{"formula": "titanium disilicide", "sg": "Fddd", "case": "antisite mixing between the sublattices, chemical long-range order 0.89 on a scale from 0 for random to 1 for ordered", "xc": "GGA-PBEsol", "typical distance from Ti to the nearest Ti [Å]": 3.13, "typical distance from Ti to the nearest Si [Å]": 2.53, "typical distance from Si to the nearest Si [Å]": 2.51}